intermetallic MoPt₆Zn (#123) | r²SCAN+rVV10 | electronic DOS in a window of about ±0.2 eV centered on the Fermi energy: 0.636 states/eV per atom
CoMo3 (Immm) | EAM (force field) | G_VRH: 90.79 GPa | VRH-averaged elastic modulus E: 233.9 GPa | Hill-averaged Poisson ratio: 0.288 | polycrystalline P-wave velocity: 5.633 km/s | polycrystalline shear wave velocity: 3.072 km/s | θ_D from elastic constants: 414.0 K
full-Heusler TiNi₂In | PET-OMAD-S (machine-learned potential) | average volume per atom: 13.8 Å3/atom
lithium lanthanum aluminum oxide (Li₂LaAlO₄) (#121) | MN12-L | m_e*: 0.52 mₑ
LiZnNO₄ (#82) | DFT-PBEsol | theoretical lowest direct band-gap energy E_dir: 5.163 eV
CsGeSbI₆ (#149), at 4 gigapascals | optB88-vdW | wavenumber of the lowest-lying optical phonon at the Brillouin zone centre (negative if imaginary): -35.05 1/cm
calcium aluminum telluride (CaAl₂Te₄) (#125), (001) biaxial strain, ε = -1% | DFT (r2SCAN) | average volume per atom: 31.5 Å3/atom
SrZnAsH (P3m1) | revTPSS | orientationally averaged effective hole mass (harmonic average): 0.451 mₑ
osmium iron phosphide (OsFeP₄) (#10) | mTASK | theoretical E_gap: 0.78 eV
chromium sulfide (CrS₂) (#205) | r²SCAN+SOC | electronic DOS in a window of about ±0.4 eV centered on the Fermi energy: 0.166 states/eV per atom | highest spin moment of any atom: 2.812 μ_B | largest absolute orbital contribution to an atom's magnetic moment: 0.014 μ_B
Li₃PS₄ (#215) | PBEsol on HSE06 bands + spin-orbit coupling | electron mobility averaged over all directions at 300 K: 58.10 cm² V⁻¹ s⁻¹
tin mercury selenide (SnHgSe₂) (#160) | TASK | m_e*: 0.43 mₑ